Simulation summary

Compound; Symmetry; Theory; Remark; Energy of mixing ΔE_mix (reference states: PbGa2O4 and PbAl2O4, both in space group Ama2) [meV per atom]
triclinic Pb2AlGa3O8; P1, #1; LDA; -; 3.435
Pb2Al3GaO8; P1; r²SCAN; doubtful: it includes the strain energy of another functional's geometry; 3.319